Calculations on FeAsO3 [No. 148] with r²SCAN+U yield a total magnetic moment per atom of 0.00 μB per atom. With DFT (r2SCAN), we obtain for AlPt4Mn3 [No. 123] a total magnetic moment per atom of 0.00 μB per atom.